compound	symmetry	case	functional	heat of solution of Pd on Cu's site [eV]	heat of solution of Pd on Cu's site at saturation [eV]	change of volume by one atom of Pd on Cu's site [Å³]	binding energy of Pd on Cu's site with a vacancy [eV]
Cu-Sn compound Cu₃Sn	P6₃/mmc	dilute limit of Pd doping	r2SCAN	-0.80	0.22	3.1	-0.01